DFT results

monoclinic ZrO2 [P21/c], La on Zr's site next to Nb on Zr's site, charge -1, spin 1/2, about C1 symmetry, nucleus: Zr with 7 O at 2.06 to 2.27 Å, 3.4 Å from the atom with the most spin / HSE06 hybrid DFT (remark: hardly checked against measurements for such a metal; the isotropic part is numerically unsure by about 3 MHz; the isotropic part lacks core polarization) / ⁹¹Zr hyperfine interaction tensor eigenvalue closest to zero -9.77 MHz / ⁹¹Zr principal hyperfine coupling constant of intermediate magnitude -10.8 MHz / largest-magnitude principal value of the ⁹¹Zr hyperfine tensor -11.8 MHz